Computed values

At the PBEsol level, Al5 As3 Bi1 In1 P2 (P1, #1) shows an average volume per atom of 24.1 Å^3/atom.
At the r2SCAN level, Lu3 Ni2 Pb3 Pd1 (P-62m, #189) shows an average volume per atom of 20.6 Å^3/atom.
According to LDA, the point defect V_Pt× (next to 5 Se and 1 Te) in a sheet of ordered PtSe1.5Te0.5 (24 atoms/cell) (remark: doubtful) has an E_vac − EF of 5.29 eV.
According to r2SCAN, ordered CaIn2.5Ga0.5 (I4/mmm, #139) has an electronic density of states near the Fermi level (within about 0.4 eV) of 0.459 states/eV per atom.
At the r2SCAN level, the point defect Cr_Mn× in Cr1 Mn2 Si1 (P4/mmm, #123) (32 atoms/cell) (remark: doubtful: a missing or small moment may come from starting with too little spin, or none) shows an electronic density of states near the Fermi level (within about 0.4 eV) of 0.625 states/eV per atom.
According to vdW-DF2, Al1 La4 S2 Sb1 (P2/m, #10) has an electronic density of states near the Fermi level (within about 0.4 eV) of 0.650 states/eV per atom.
According to HSE06, Heusler HfPd2Sn (Fm-3m) (remark: doubtful: it includes the strain energy of another functional's geometry) has an E_f of -0.89 eV atom⁻¹.
According to HSE06, the point defect Ni_V× in Ni3 Se4 V1 (P-43m, #215) (32 atoms/cell) has an electronic density of states near the Fermi level (within about 0.4 eV) of 0.627 states/eV per atom.
According to HSE06, ordered La4PtSeTe1.5S0.5 (C2/m, #12) (remark: doubtful: it includes the strain energy of another functional's geometry) has an E_f of -1.78 eV atom⁻¹.
At the r2SCAN level, the point defect V_Al× in ordered ZrPtGa0.5Al0.5 (P-6m2, #187) (pure-element reservoirs, 36-atom supercell) shows an energy of formation of 2.29 eV.
According to mBEEF, the point defect Re_W (6-fold site) in W5Si3 (pentatungsten trisilicide) (C2/c, #15) (1 of 20 replaced) has an electronic density of states near the Fermi level (within about 0.4 eV) of 0.604 states/eV per atom.
At the r2SCAN level, the (10-10) surface plane of Ga2 Mn1 Ni3 (P-3m1, #164) (thickness t = 10.5 Å) shows an electronic density of states near the Fermi level (within about 0.2 eV) of 0.597 states/eV per atom, a spin polarization near the Fermi level of -21.01 % and a maximum site-projected spin moment of 3.830 Bohr magnetons.
At the PBEsol level, Mg1 Te5 Y4 (I4/m, #87) shows an electronic density of states near the Fermi level (within about 0.2 eV) of 0.551 states/eV per atom, an arithmetic mean of the Voigt and Reuss shear moduli of 24.42 GPa, an E_Hill of 64.82 GPa, a c11 of 125.8 GPa, a c12 of 39.15 GPa and a c13 of 20.74 GPa.
At the TM level, the point defect Ti_Ca in Ca1 Cu4 In1 (F-43m, #216) (1 of 4 replaced) (remark: doubtful: it includes the strain energy of another functional's geometry) shows a ΔE_sub of 0.19 eV.
At the HSE06 level, the (010) surface plane of As1 P1 Rh1 (P21/c, #14) (thickness t = 11.8 Å) shows a theoretical bandgap energy of 0.30 eV.
According to r2SCAN, Ba1 Ca1 Ni1 (P21/m, #11) has a cell parameter a of 6.131 Å, a unit-cell parameter b of 4.196 Å, a c lattice constant of 8.369 Å, a theoretical density of 3.702 g/cm^3, an average nearest-neighbour interatomic distance of 2.821 Å and an angle β between the conventional lattice vectors a and c of 100.3 degrees.
According to LDA, La1 Mg1 Y1 (I4mm, #107) has an electronic density of states near the Fermi level (within about 0.4 eV) of 1.266 states/eV per atom.
At the r2SCAN level, the point defect Mn_Hg in HgTe (mercury telluride) (P3221, #154) (1 of 12 replaced) shows a total spin moment per cell of 5 Bohr magnetons and a maximum site-projected spin moment of 4.522 Bohr magnetons.
At the SCAN+rVV10 level, WRu3Si2 (P4/mmm) shows a theoretical bandgap energy of 0.00 eV.
According to HSE06, K2MgSnTe4 (I-42m) has a CBM effective mass of 0.38 mₑ.
According to LDA, the (10-10) surface plane of Cd1 Pb3 S2 Se2 (R-3m, #166) (thickness t = 3.6 Å) has an ionisation energy of 4.77 eV.
According to r²SCANh, Ir substituting for In in delafossite CuInO2 (R-3m) (1 in 7) has a theoretical widest gap in the density of states around EF of 1.439 eV and a theoretical ε(lowest unoccupied) − ε(highest occupied) of 1.439 eV.
At the PET-OMat-S (machine-learned potential) level, ordered Cs0.5K0.5ScTe2 (C2/m, #12) shows an E_f of -1.24 eV atom⁻¹.
At the HSE06 level, the (100) surface plane of Au3 Hf2 (P4/nmm, #129) (thickness t = 8.8 Å) shows an electronic density of states near the Fermi level (within about 0.2 eV) of 0.354 states/eV per atom.